Computed values

## P at the Σ7 (321) symmetric tilt boundary with a [-111] tilt axis in fcc iridium, 1.21 at/nm² of solute
RPBE results
remark: the same calculation in r2SCAN missed its lab check
segregation energy at the most favorable segregation site, referenced to the lowest-energy bulk Ir site (negative means segregation is favorable): -1.82 eV

## Hf diffusion along the coincidence interface of Ir(111) with Ti-terminated TiN(111), matched at 16:13 surface cells, rotated by 13.9°, TiN strained by 0.8% and 0.8%
RPBE results
remark: the same calculation in r2SCAN missed its lab check; an idealized interface; metastable, as the host can rebuild around the defect
segregation energy from the energetically most favorable site in bulk iridium (negative if exothermic): 0.02 eV